According to r2SCAN, monoclinic Mg₄Pd₃Cu (C2/m) has a density of states within about 0.4 eV of the Fermi energy of 0.344 states/eV per atom.

At the LDA level, Sc3Ru2Au (P4/mmm) shows a computed energy gap of 0.00 eV.